Simulation summary

SnNiRhCeSb (P4/nmm)
functional: PBEsol+SOC
largest spin moment on one atom: 0.307 μB
largest orbital moment on one atom, in size: 0.411 μB